Within r2SCAN+rVV10 on rescaled r2SCAN geometries, Fᵢ in tetragonal Nb₄N₃ in I4/mmm (another low-energy site, F with 6 Nb and 12 N neighbors, 2.07 Å from the nearest ideal Nb lattice position) (remark: not checked against measurements; the lowest interstitial has a host atom off its site, which may take a high barrier to reach) is found to have a ΔE without ZPE vs. the lowest-energy r2SCAN site (F next to 6 Nb and 6 N, host N off-lattice) of 0.15 eV.